DFT results

stepped Si(001)-2x1:H surface, SB steps, no rebonding at the edge, reaction PH3(g) + H* → PH2* + H2(g) (exchange with a surface group; the two bonds swap partners) at a surface Si atom at a step's edge, in-plane supercell area 4.73 nm² by transition-state theory on rev-vdW-DF2//r2SCAN+rVV10 (remark: not checked against measurements) => log₁₀ of the rate of crossing the barrier from the gas, per free site, in s⁻¹, at p = 1 Torr and T = 400 °C -12.0, log₁₀ of the rate of crossing the barrier from the gas, per free site, in s⁻¹, at p = 1 Torr and T = 600 °C -8.6, log₁₀ of the rate of crossing the barrier from the gas, per free site, in s⁻¹, at p = 1 Torr and T = 800 °C -6.4, log₁₀ of the rate of crossing the barrier from the gas, per free site, in s⁻¹, at p = 1 Torr and T = 1000 °C -4.9, lg(k/s⁻¹), adsorbed state → TS, at 400 °C -4.5